Computed values

## TlGaTe2 in I4/mcm, (100) surface, 4.2 Å film
DFT (PBEsol) results
E_vac − E_CBM: 4.36 eV

## galena (lead sulphide) in Fm-3m, #225, (001) facet, t_film = 11.8 Å
DFT (PBEsol) results
average distance from each atom to its closest neighbor: 2.720 Å
film thickness measured between the outermost atomic centers: 8.752 Å
closest atom–atom distance: 2.713 Å

## Hf2TiSnO8 in P2, #3
MACE-MPA-0+D3(BJ) (machine-learned potential) results
ΔH_f: -3.11 eV per atom

## ordered Hg0.5Zn0.5Se0.5Te0.5 in R3m, #160, (11-20) facet, t_film = 6.5 Å
r2SCAN meta-GGA results
ionisation energy: 5.48 eV

## In5AlP6 in P-4m2, #115
DFT (PBE) results
unit-cell parameter a: 4.155 Å
length of lattice vector c: 17.65 Å

## LaHg2 in P6/mmm, (11-20) surface, 12.5 Å film
revPBE results
calculated electronic band gap: 0.00 eV

## CdZn2SSe2 in P3m1, #156, (11-20) facet, t_film = 6.0 Å
PBEsol+D3 results
ionisation energy: 5.70 eV

## Ta2Mo2CN in I-4m2, #119
DFT (PBEsol) results
min. optical phonon freq. at Γ (imag. as negative): 147.7 cm-1